According to r2SCAN molecular dynamics, the recoil ejection of F from the surface of fluorinated anatase TiO2(001), with 4.7 terminal F per nm² (outermost F coordinated to 1 Ti of the surface, kicked straight out along the normal, lateral cell area 1.28 nm², 0 K) (remark: not checked against measurements) has an outward kinetic energy left to the F once it has escaped (estimated after a recoil of 7.188 eV) of 0.24 eV and an outward kinetic energy left to the F once it has escaped (estimated after a recoil of 8.413 eV) of 1.73 eV.

At the binary-encounter-Bethe (BEB) theory on Hartree-Fock orbitals with an ωB97M-V threshold level, gaseous Mg(EtCp)(OH) (name: (ethylcyclopentadienyl)(hydroxo)magnesium) (remark: not checked against measurements) shows an electron energy at the peak of the ionization cross section of 74 eV.

At the transition-state theory on RPBE with r2SCAN+rVV10's prefactor level, a single manganese atom on the (111) face of platinum (remark: the same calculation in r2SCAN+rVV10 missed its lab check on barriers) shows a rate per path of hopping in the easiest direction (25 °C) of 1.1e+10 s⁻¹, a rate per path of hopping in the easiest direction (100 °C) of 3.3e+10 s⁻¹ and a rate per path of hopping in the easiest direction (250 °C) of 1.1e+11 s⁻¹.

At the DFT-PBEsol level, diffusion of calcium-site cadmium via calcium vacancies in α-CaF₂ (path: the lowest for long-range travel, charge -2) (remark: a rival form or path lies close; not checked against measurements) shows a lowest principal value of the saddle's elastic dipole less the ground state's orientation average (positive if it expands the crystal) of -1.4 eV, a middle principal value of the saddle's elastic dipole less the ground state's orientation average (positive if it expands the crystal) of 7.3 eV and a highest principal value of the saddle's elastic dipole less the ground state's orientation average (positive if it expands the crystal) of 11.9 eV.

According to r2SCAN+rVV10, NH₂ on unpassivated NiO(100) (intact molecule, surface coverage 0.73 nm^-2) (remark: no Hubbard U) has a net Bader charge on the adsorbate of -0.20 e, a vacuum level shift on adsorption of -0.29 eV and a magnitude of the adsorbate's Hirshfeld spin moment of 0.66 μB.

At the DFT-HSE06 level, F on C's site next to Ge on Si's site in 4H-SiC (P63mc) (in its lowest form at each charge) (remark: not checked against measurements) shows a transition level above valence band (+1/0) of 2.88 eV, a pressure coefficient of the transition level's height above the valence band (+1/0) of 11 meV/GPa and a pressure coefficient of the transition level's depth below the conduction band (+1/0) of -9 meV/GPa.

At the LAK on r2SCAN geometries level, P-4m2 GaAlAs₂ with 6.8×10²⁰ Zn atoms/cm³ occupying 6.25% of the Ga positions (non-SOC calculation, ordered alloy host at its undoped r2SCAN lattice constants, periodic neutral impurity array) (remark: not checked against measurements) shows an energy of the conduction valley at Γ relative to the band edge (undoped host) of 0.143 eV, a change on doping in the energy of the conduction valley at Γ relative to the band edge of 0.019 eV, an energy of the conduction valley at 0.94 of the way from Γ to M relative to the band edge (undoped host) of 0.248 eV and a change on doping in the energy of the conduction valley at 0.94 of the way from Γ to M relative to the band edge of 0.002 eV.

According to rev-vdW-DF2, the band of the symmetric C-H stretch of CH3 bonded to N (the higher in wavenumber of 2 such; 2 modes per cell) at the reacting site after the step Hf(NEtMe)4 → Hf(NEtMe)3* + NEtMe* on clean p(2×2)-reconstructed Ge(100) surface with asymmetric dimers (supercell cross-section 1.3 nm²) (remark: the product may have lower forms) has a mean length of the stretching bonds of 1.106 Å.

According to HSE06 on r2SCAN geometries, an O atom (bonded to 1 In and 3 Zn; 3.03 Å from the defect) at an O vacancy with one H 3.6 Å away (charge -1; as H on metal; the missing O was bonded to 2 In and 1 Zn; the metals nearest to the vacant site are Zn at 1.4 Å, Ga at 1.5 Å, In at 2.4 Å, Zn at 2.9 Å and Zn at 3.5 Å) in amorphous InGaZnO4 (cooled at 3 K/ps) (remark: such values missed their lab check; a learned potential made the glass; metals trap two of the electrons, and in HSE06 such forms are almost never as stable as charge +1) has a quadrupole coupling C_Q of ¹⁷O of -2.71 MHz.

At the harmonic transition-state theory on r2SCAN+rVV10//rev-vdW-DF2 level, the reaction Si3H8* → SiH3SiH2* + SiH3* on Si-terminated MnP-type RhSi(011) (axes b < a < c) precovered with 10.1 F per nm² (cell cross-section 1.58 nm^2) (remark: the same calculation in rev-vdW-DF2 missed its lab check on clean surfaces' barriers; the surface itself rearranges; the layer rearranges into a lower form than its reference; the layer has a lower arrangement that the search missed; counts from the reactant's rearranged layer; the top may be too high, as its layer is in a higher form than the reactant's; may include a further rebuilding of the surface; only an estimate, as no saddle converged) shows a log10 of the forward rate constant in s⁻¹ (200 °C) of -1.9, a log10 of the forward rate constant in s⁻¹ (300 °C) of 0.8 and a log10 of the forward rate constant in s⁻¹ (400 °C) of 2.8.

At the LDA on PBEsol geometries level, randomly placed Zn atoms on Ru sites in Ru (P63/mmc) (12.0 per 100 lattice sites) shows a density of states at the Fermi level of 0.85 states/(eV atom).

At the rev-vdW-DF2 level, an ordered monolayer of the carboxylic acid C7H5F9O2 (R-COOH → RCOO* + ½ H2, R = 1H,1H,2H,2H-perfluorohexyl) on adsorbate-free Ag(111) surface (surface density 2.32 molecules per nm², 1 in each cell) (remark: this kind of calculation missed its lab check; such tilts were far too large) shows a tilt of the tails from the surface normal of 76 degrees.